With HSE06 on r2SCAN geometries, we obtain for a Ga atom (with a share of the trapped electrons; neighbours O at 1.84, 1.91 and 1.97 Å; nearest metal Ga at 2.48 Å; 2.69 Å from the defect) at interstitial H (charge -1; as a hydroxyl; nearest metals Ga at 2.4 Å, Ga at 2.5 Å, Ga at 2.5 Å, Ga at 2.7 Å and Ga at 2.9 Å) in amorphous Ga-Zn-O with Ga:Zn = 5:1 (remark: such values missed their lab check; a learned potential made the glass; metals trap two of the electrons; includes a lasting rearrangement of the glass) a C_Q(⁷¹Ga) of -22.9 MHz and an EFG asymmetry parameter η of 0.30.
With LAK on r2SCAN geometries, we obtain for a Ga atom (bonded to 4 O; 3.77 Å from the defect) at an O vacancy with one H 2.6 Å away (charge -1; as H on metal; the missing O was bonded to 1 In and 2 Ga; the metals nearest to the vacant site are Ga at 1.4 Å, In at 1.9 Å, Ga at 2.1 Å, Zn at 3.1 Å and Ga at 3.4 Å) in amorphous In-Ga-Zn-O (In:Ga:Zn = 1:4:1) (remark: such values missed their lab check; a learned potential made the glass; metals trap two of the electrons, and in HSE06 such forms are almost never as stable as charge +1; the sign means little, as η is near 1) a C_Q(⁷¹Ga) of -19.0 MHz.